Computed values

According to r2SCAN with half a core hole, an O atom (neighbours Ga at 1.87 Å (which has 4 O), Ga at 1.99 Å (5 O), In at 2.06 Å (4 O); 3.91 Å from the defect) at an O vacancy (charge 0; the missing O was bonded to 3 Ga; nearest metals Ga at 1.4 Å, Ga at 1.9 Å, Ga at 2.3 Å, In at 3.4 Å and Ga at 3.7 Å) in amorphous oxide of In and Ga in the atomic ratio 1:1 (convolved with a 1 eV broadening function, energies calibrated on the observed peak of ZnO) (remark: not checked against measurements; a learned potential made the glass) has a cross section at the 1st of 5 maxima in the O K-edge NEXAFS spectrum of 0.94 Mb, a σ<sub>abs</sub> at O K-edge peak 2 of 5 of 0.82 Mb, an O K-edge XAS peak height (absolute cross section, 3rd of 5 peaks) of 0.74 Mb, an O K-edge XAS intensity at the top of peak 4 of 5 (as a cross section) of 0.96 Mb and an O K-edge XAS intensity at the top of peak 5 of 5 (as a cross section) of 0.64 Mb. According to LAK with a full core hole on r2SCAN geometries, an O atom (neighbours Ga at 1.87 Å (which has 4 O), Ga at 1.92 Å (4 O), Zn at 2.00 Å (4 O); 1.8 Å from the defect) at an O vacancy (charge +2; the missing O was bonded to 1 In, 1 Ga and 2 Zn; nearest metals Zn at 2.2 Å, Ga at 2.3 Å, Zn at 2.4 Å, In at 2.6 Å and Zn at 3.4 Å) in a-InGaZnO (In:Ga:Zn = 2:1:3) (convolved with a 1 eV broadening function, energies calibrated on the observed peak of ZnO) (remark: not checked against measurements; a learned potential made the glass) has a cross section at the 1st of 2 maxima in the O K-edge NEXAFS spectrum of 1.12 Mb and a σ<sub>abs</sub> at O K-edge peak 2 of 2 of 0.65 Mb. At the LAK with a full core hole on r2SCAN geometries level, an O atom (neighbours Zn at 1.93 Å (which has 4 O), Zn at 1.96 Å (4 O), Zn at 1.99 Å (4 O), Zn at 2.04 Å (4 O)) in amorphous In-Ga-Zn oxide (In:Ga:Zn = 1:3:6) (defect-free, quenched sample 6, 1 eV broadening, energy scale calibrated to ZnO's measured peak) (remark: not checked against measurements; a learned potential made the glass) shows a cross section at the 1st of 3 maxima in the O K-edge NEXAFS spectrum of 1.30 Mb, a σ<sub>abs</sub> at O K-edge peak 2 of 3 of 0.52 Mb and an O K-edge XAS peak height (absolute cross section, 3rd of 3 peaks) of 0.48 Mb. According to r2SCAN with a full core hole, an O atom (of a hydroxyl; neighbours Ga at 1.88 Å (which has 4 O), Ga at 1.91 Å (5 O); H at 0.997 Å; 1.0 Å from the defect) at interstitial H (charge +1; as a hydroxyl; nearest metals Ga at 2.5 Å, Ga at 2.6 Å, Ga at 2.6 Å, Ga at 2.7 Å and Ga at 3.3 Å) in amorphous Ga-Zn oxide (Ga:Zn = 5:1) (1 eV broadening, energy scale calibrated to ZnO's measured peak) (remark: not checked against measurements; a learned potential made the glass; includes a lasting rearrangement of the glass) has a cross section at the 1st of 2 maxima in the O K-edge NEXAFS spectrum of 0.78 Mb and a σ<sub>abs</sub> at O K-edge peak 2 of 2 of 1.44 Mb. At the r2SCAN with a full core hole level, an O atom (of a hydroxyl; neighbours Zn at 2.01 Å (which has 4 O), Zn at 2.04 Å (4 O), Zn at 2.05 Å (4 O); H at 0.969 Å; 0.97 Å from the defect) at interstitial H (charge +1; as a hydroxyl; nearest metals Zn at 2.4 Å, Zn at 2.5 Å, Zn at 2.6 Å, Zn at 3.2 Å and Zn at 3.2 Å) in amorphous oxide of Ga and Zn in the atomic ratio 1:2 (convolved with a 1 eV broadening function, energies calibrated on the observed peak of ZnO) (remark: not checked against measurements; a learned potential made the glass) shows a cross section at the 1st of 3 maxima in the O K-edge NEXAFS spectrum of 1.45 Mb, a σ<sub>abs</sub> at O K-edge peak 2 of 3 of 0.59 Mb and an O K-edge XAS peak height (absolute cross section, 3rd of 3 peaks) of 0.48 Mb. According to r2SCAN with half a core hole, an O atom (neighbours Ga at 1.79 Å (which has 4 O), In at 2.04 Å (5 O), In at 2.27 Å (4 O); 3.27 Å from the defect) at an O vacancy (charge 0; the missing O was bonded to 2 In and 1 Ga; nearest metals In at 1.7 Å, In at 1.9 Å, Ga at 2.0 Å, In at 3.6 Å and In at 3.8 Å) in amorphous oxide of In and Ga in the atomic ratio 2:1 (convolved with a 1 eV broadening function, energies calibrated on the observed peak of ZnO) (remark: not checked against measurements; a learned potential made the glass) has a cross section at the 1st of 4 maxima in the O K-edge NEXAFS spectrum of 0.75 Mb, a σ<sub>abs</sub> at O K-edge peak 2 of 4 of 0.99 Mb, an O K-edge XAS peak height (absolute cross section, 3rd of 4 peaks) of 0.93 Mb and an O K-edge XAS intensity at the top of peak 4 of 4 (as a cross section) of 0.46 Mb. According to r2SCAN with a full core hole, an O atom (neighbours Zn at 1.96 Å (which has 4 O), Zn at 2.03 Å (4 O), Zn at 2.03 Å (4 O), In at 2.16 Å (5 O)) in amorphous In-Zn oxide (In:Zn = 1:5) (defect-free, quenched sample 6, rearranged to a lower form, 1 eV broadening, energy scale calibrated to ZnO's measured peak) (remark: not checked against measurements; a learned potential made the glass) has a cross section at the 1st of 4 maxima in the O K-edge NEXAFS spectrum of 1.07 Mb, a σ<sub>abs</sub> at O K-edge peak 2 of 4 of 0.75 Mb, an O K-edge XAS peak height (absolute cross section, 3rd of 4 peaks) of 0.68 Mb and an O K-edge XAS intensity at the top of peak 4 of 4 (as a cross section) of 0.50 Mb. According to r2SCAN with a full core hole, an O atom (neighbours Zn at 1.90 Å (which has 4 O), Zn at 1.91 Å (4 O), Zn at 1.96 Å (4 O), In at 2.17 Å (6 O)) in amorphous oxide of In and Zn in the atomic ratio 1:3 (no defects, quench #5, broadening = 1 eV, energy calibrated to expt. ZnO peak) (remark: not checked against measurements; a learned potential made the glass) has a cross section at the 1st of 2 maxima in the O K-edge NEXAFS spectrum of 1.22 Mb and a σ<sub>abs</sub> at O K-edge peak 2 of 2 of 0.90 Mb. At the r2SCAN with half a core hole level, an O atom (neighbours In at 2.04 Å (which has 5 O), In at 2.08 Å (5 O), In at 2.20 Å (6 O)) in amorphous oxide of In and Zn in the atomic ratio 5:1 (no defects, quench #5, broadening = 1 eV, energy calibrated to expt. ZnO peak) (remark: not checked against measurements; a learned potential made the glass) shows a cross section at the 1st of 5 maxima in the O K-edge NEXAFS spectrum of 0.86 Mb, a σ<sub>abs</sub> at O K-edge peak 2 of 5 of 0.83 Mb, an O K-edge XAS peak height (absolute cross section, 3rd of 5 peaks) of 0.89 Mb, an O K-edge XAS intensity at the top of peak 4 of 5 (as a cross section) of 0.54 Mb and an O K-edge XAS intensity at the top of peak 5 of 5 (as a cross section) of 0.44 Mb. According to LAK with a full core hole on r2SCAN geometries, an O atom (neighbours Ga at 1.90 Å (which has 4 O), Ga at 1.93 Å (5 O), Ga at 2.01 Å (5 O), Zn at 2.05 Å (4 O); 2.34 Å from the defect) at an O vacancy (charge 0; the missing O was bonded to 1 In, 1 Ga and 2 Zn; nearest metals Zn at 1.7 Å, In at 1.7 Å, Zn at 1.8 Å, Ga at 2.4 Å and Ga at 3.6 Å) in a-InGaZnO (In:Ga:Zn = 1:4:1) (convolved with a 1 eV broadening function, energies calibrated on the observed peak of ZnO) (remark: not checked against measurements; a learned potential made the glass) has a cross section at the 1st of 3 maxima in the O K-edge NEXAFS spectrum of 1.48 Mb, a σ<sub>abs</sub> at O K-edge peak 2 of 3 of 0.53 Mb and an O K-edge XAS peak height (absolute cross section, 3rd of 3 peaks) of 0.55 Mb. According to r2SCAN with a full core hole, an O atom (neighbours Ga at 1.83 Å (which has 4 O), Zn at 1.95 Å (4 O), In at 2.08 Å (5 O)) in a-InGaZnO (In:Ga:Zn = 3:1:1) (no defects, quench #8, broadening = 1 eV, energy calibrated to expt. ZnO peak) (remark: not checked against measurements; a learned potential made the glass) has a cross section at the 1st of 3 maxima in the O K-edge NEXAFS spectrum of 0.92 Mb, a σ<sub>abs</sub> at O K-edge peak 2 of 3 of 1.07 Mb and an O K-edge XAS peak height (absolute cross section, 3rd of 3 peaks) of 0.46 Mb. According to r2SCAN with half a core hole, an O atom (neighbours Ga at 1.82 Å (which has 4 O), In at 2.07 Å (5 O), In at 2.17 Å (5 O)) in a-InGaZnO (In:Ga:Zn = 2:1:1) (no defects, quench #5, broadening = 1 eV, energy calibrated to expt. ZnO peak) (remark: not checked against measurements; a learned potential made the glass) has a cross section at the 1st of 2 maxima in the O K-edge NEXAFS spectrum of 1.32 Mb and a σ<sub>abs</sub> at O K-edge peak 2 of 2 of 0.47 Mb. According to r2SCAN with half a core hole, an O atom (neighbours Ga at 1.83 Å (which has 4 O), Ga at 1.87 Å (5 O), Zn at 1.95 Å (4 O)) in amorphous oxide of Ga and Zn in the atomic ratio 2:1 (no defects, quench #1, broadening = 1 eV, energy calibrated to expt. ZnO peak) (remark: not checked against measurements; a learned potential made the glass) has a cross section at the 1st of 2 maxima in the O K-edge NEXAFS spectrum of 1.45 Mb and a σ<sub>abs</sub> at O K-edge peak 2 of 2 of 0.79 Mb. According to r2SCAN with a full core hole, the mean spectrum of 8 random O atoms in a-InGaZnO (In:Ga:Zn = 2:1:2) (no defects, quench #6, broadening = 1 eV, energy calibrated to expt. ZnO peak) (remark: not checked against measurements; a learned potential made the glass) has a maximum cross section σ<sub>max</sub> of the sole O K-edge absorption peak of 0.92 Mb. According to LAK with a full core hole on r2SCAN geometries, an O atom (of a hydroxyl; neighbours Ga at 1.91 Å (which has 5 O), In at 2.16 Å (6 O); H at 0.979 Å; 0.98 Å from the defect) at interstitial H (charge +1; as a hydroxyl; nearest metals Ga at 2.4 Å, Ga at 2.7 Å, In at 2.7 Å, Zn at 2.8 Å and Ga at 2.9 Å) in a-InGaZnO (In:Ga:Zn = 2:3:1) (convolved with a 1 eV broadening function, energies calibrated on the observed peak of ZnO) (remark: not checked against measurements; a learned potential made the glass) has a cross section at the 1st of 3 maxima in the O K-edge NEXAFS spectrum of 1.33 Mb, a σ<sub>abs</sub> at O K-edge peak 2 of 3 of 1.00 Mb and an O K-edge XAS peak height (absolute cross section, 3rd of 3 peaks) of 0.48 Mb. At the r2SCAN with a full core hole level, an O atom (neighbours Ga at 1.86 Å (which has 4 O), Ga at 1.99 Å (4 O), In at 2.09 Å (6 O)) in amorphous oxide of In and Ga in the atomic ratio 1:5 (no defects, quench #3, broadening = 1 eV, energy calibrated to expt. ZnO peak) (remark: not checked against measurements; a learned potential made the glass) shows a cross section at the 1st of 3 maxima in the O K-edge NEXAFS spectrum of 1.02 Mb, a σ<sub>abs</sub> at O K-edge peak 2 of 3 of 0.79 Mb and an O K-edge XAS peak height (absolute cross section, 3rd of 3 peaks) of 0.69 Mb.